Simulation summary

With r2SCAN meta-GGA, we obtain for an extra Cr atom in amorphous Si3N4 (charge +3, mean over cells' lowest sites) (remark: this method missed its lab check; a learned potential made the glass; the guest binds to a flaw of the glass in some cells) a first-neighbour distance of the Cr atom of 1.94 angstrom.